First-principles data

a-InGaZnO4 obtained at a quenching rate of 3 K ps⁻¹, O atom (bonded to 2 In, 1 Ga and 1 Zn at 1.89 to 2.43 Å), undefected host, quenched structure no. 2 / r2SCAN with semicore states (remark: such values missed their lab check; a learned potential made the glass) / ¹⁷O quadrupolar coupling constant C_Q: 2.79 MHz
SrAuIn (space group Pnma), r2SCAN structure, axes b < a < c / r2SCAN + Boltzmann transport with a constant mean free path (remark: this method missed its lab check; the mean Hall coefficient's sign depends on the scattering that is assumed; the bands' parts of the mean Hall coefficient nearly cancel, so unequal scattering could change even its sign) / ordinary low-field Hall coefficient R_H for B ∥ a at 295 K (negative for electrons): -1.25 ×10⁻¹⁰ m³/C / weak-field ordinary Hall coefficient at 295 K with the magnetic field along the b axis: -1.60 ×10⁻¹⁰ m³/C / low-field ordinary Hall coeff. (295 K, B ∥ c, n-type negative): 0.718 ×10⁻¹⁰ m³/C / direction-averaged ordinary low-field Hall coefficient R_H at 295 K (negative for electrons): -0.713 ×10⁻¹⁰ m³/C
AlN (space group P63mc), ordered alloy with Si on 1 of 8 N sites, wurtzite structure, neutral Al8N7Si cell of symmetry P3m1, in tension along [0001], other stresses relaxed / r²SCAN (remark: run without spin, though a magnetic state lies lower at the highest stress) / elastic strain energy per atom under a tensile strain of 1%: 1.1 meV/atom / elastic strain energy per atom under a tensile strain of 2.5%: 6.7 meV/atom / elastic strain energy per atom under a tensile strain of 5%: 26.3 meV/atom / elastic strain energy per atom under a tensile strain of 7.5%: 57.5 meV/atom / elastic strain energy per atom under a tensile strain of 8.8%: 76.8 meV/atom / elastic strain energy per atom under a tensile strain of 10%: 98.0 meV/atom
gaseous InCl(NMe2)2⁻, doublet, anion of: chlorobis(dimethylamido)indium / ωB97X-D3(BJ) / minimum Hirshfeld spin population on a single dimethylamido ligand: 0.11 / maximum Hirshfeld spin population (α − β) of one N(CH₃)₂ fragment: 0.14
Ca5Pd6Ge6 (space group Im-3m), structure optimized with r2SCAN / r2SCAN+SOC / resistivity–mean free path product, constant-λ approximation: 21.5 ×10⁻¹⁶ Ω m²
the reaction SiHCl* → SiH* + Cl* on Rh(211) / harmonic transition-state theory on rev-vdW-DF2 (remark: this method missed its lab check on barriers; no saddle, as the path falls straight to the products) / log10(k_1/s⁻¹), forward step, T = 200 °C: 12.8 / log10(k_1/s⁻¹), forward step, T = 300 °C: 12.7 / log10(k_1/s⁻¹), forward step, T = 400 °C: 12.7 / log10(k_rev/s⁻¹) at 300 °C, per site at unit coverages: 1.7
AlCpI2 adsorbed on Al-terminated Al3Ta(110) / rev-vdW-DF2 (remark: this method missed its lab check) / adsorption energy E_ads (negative = bound): -2.61 eV / ΔE_form (ref. Al(s), CH4(g), HI(g), H2(g)): 1.28 eV
gas-phase dissociative electron attachment e⁻ + SeMe(SH) → SeMe⁻ + SH / CCSD(T)//ωB97X-D3(BJ) (remark: not checked against measurements) / thermochemical threshold E_th(0 K): 0.64 eV
the gas-phase reaction Ge2H6 + NH3 → GeH3(NH2) + GeH4 / transition-state theory on ωB97M(2)//PBE0-D3(BJ) (remark: not checked against measurements; the barrier from the reactants' complex may be much higher) / base-10 logarithm of the per-molecule reaction rate in s⁻¹ at 200 °C and p(co-reactant) = 100 Pa: -17.1 / base-10 logarithm of the per-molecule reaction rate in s⁻¹ at 300 °C and p(co-reactant) = 100 Pa: -13.5 / base-10 logarithm of the per-molecule reaction rate in s⁻¹ at 400 °C and p(co-reactant) = 100 Pa: -10.9
Pca2₁ HfO2 with Al on 3.12% and Nb on 3.12% of the cation sites, fully relaxed, one Hf30AlNbO64 special quasirandom structure (SQS), single-domain, x_1 along the long axis and x_3 along P, with P referenced to fluorite / r²SCAN (remark: not checked against measurements) / elastic stiffness constant C44: 92 GPa / elastic stiffness constant C55: 86 GPa / elastic stiffness constant C66: 127 GPa
4H-SiC(0001):H (1 H per top Si), etch step (*C)3SiF + HF(g) → (*C)2SiF2 + *CH (HF breaking the Si-C back bond), 0.98 nm² surface cell / r2SCAN+rVV10 (remark: this method missed its lab check on barriers; on the hexagonally stacked one of this polytype's two terraces) / activation energy from the adsorbed state: 2.53 eV / transition-state energy relative to the separated reactants: 2.28 eV / activation energy of the reverse reaction: 1.53 eV
monoclinic HfO2, molybdenum interstitial, charge +3, spin 1/2, about C1 symmetry, nucleus: Hf with 7 O at 2.04 to 2.25 Å, 3.87 Å from the atom with the most spin / HSE06 / local spin population from Voronoi analysis: 0.003 electrons / integrated d spin density inside the atomic PAW sphere: 0.002 electrons
gas-phase dissociation CuCp(CNMe)⁺ → Cu(CNMe) + Cp⁺, CNMe: methyl isocyanide / ωB97M-V//ωB97X-D3(BJ) (remark: not checked against measurements) / ΔE_diss(0 K): 5.13 eV
trilayer of hcp Ru(0001), an Ta-terminated B1 TaN(111) film 7 atomic planes thick, and hcp Ru(0001), listed bottom to top, stacking sequence from the bottom, 4:3:4 surface-cell match, coherency strain at most 0.3%, relative azimuthal rotation of close-packed rows between neighbours 30° then 30° / r²SCAN (remark: an idealized interface) / d_int (TaN to upper Ru): 2.21 Å / shortest N–Ru interatomic distance at the upper Ru/TaN interface: 3.63 Å / shortest Ta–Ru interatomic distance at the upper Ru/TaN interface: 2.45 Å
amorphous SiO2 with 4.1×10¹⁴ OH/cm², SiH3Cl adsorbed, 1.45 nm² supercell / ωB97M-V//r2SCAN+rVV10 (remark: not checked against measurements; one patch of a glass that a learned potential made; the slab has a lower form) / non-dissociative adsorption energy (negative if bound): -0.60 eV
wurtzite GaN (space group P63mc), B on Ga's site next to F on N's site, charge +2, atom: B with 3 N at 1.52 to 1.53 Å, part of the defect / PBEsol ΔSCF on r2SCAN geometries (remark: such values missed their lab check, which had only other elements) / B 1s core-level binding energy shift relative to substitutional B on the Ga site in charge state 0: 0.59 eV